First-principles data

formula, symmetry, method, result
UVP, "Pnma, No. 62", r2SCAN, site moments (U) 1.03 μB; site moments (V) -0.03 μB
Sc6InAl, P4/mmm, r2SCAN, site moments (In) -0.07 μB; site moments (Al) -0.06 μB
TlAgPuCl₅, "C2/c, No. 15", r2SCAN+rVV10, site moments (Pu) 4.70 μB
Hf₅FeCo₄, "P4/mmm, No. 123", r2SCAN, site moments (Fe) 1.26 μB
Rh₅Pt, "Amm2, No. 38", r2SCAN, site moments (Pt) 0.22 μB
CsPuVI₆, "P312, No. 149", r2SCAN+U+rVV10, site moments (Pu) 4.94 μB; site moments (V) 2.70 μB; site moments (I) -0.03 μB
Ba₈MgIn₂, "C2/m, No. 12", r2SCAN, site moments (Mg) -0.15 μB; site moments (In) -0.05 μB
MgFe₅Rh₆, "Immm, No. 71", r2SCAN, site moments (Mg) -0.05 μB
BaMnFeP2, I-4m2, r2SCAN, site moments (Mn) 3.45 μB; site moments (Fe) -2.62 μB; site moments (P) -0.04 μB
Zr₂Co₁₅Ni₂, "R-3m, No. 166", r2SCAN, site moments (Zr) -0.45 μB; site moments (Ni) 0.59 μB
Sr₂PuHfN₄, "P2/m, No. 10", r2SCAN, site moments (Pu) 3.68 μB
Mn₂FeCuN, "P4/mmm, No. 123", r2SCAN, site moments (Mn) 3.15 μB; site moments (Fe) 2.44 μB; site moments (Cu) 0.07 μB